MnLaCsCl6 (space group P312, no. 149), Bi at the Mn position, 1/6 substitution / GGA-PBEsol / total spin moment per cell 26 Bohr magnetons / maximum local spin moment 4.442 Bohr magnetons
FeCuSb (space group P4/nmm, no. 129), (100)-oriented surface, 9.6-Å-thick slab / GGA-PBEsol / density of states N(E) averaged over approximately E_F ± 0.2 eV 0.673 states/eV per atom / spin polarization around the Fermi energy -26.61 % / maximum local spin moment 2.467 Bohr magnetons
Sn3Ge8C3 (space group Cm, no. 8), neutral native Ge interstitial, 42-atom simulation cell / HSE / density of states N(E) averaged over approximately E_F ± 0.4 eV 0.140 states/eV per atom
IrRu4 (space group P-6m2, no. 187), Pd at the Ru position (site 1 of 5), 4.17% Pd substitution / GGA-PBEsol / density of states N(E) averaged over approximately E_F ± 0.4 eV 0.836 states/eV per atom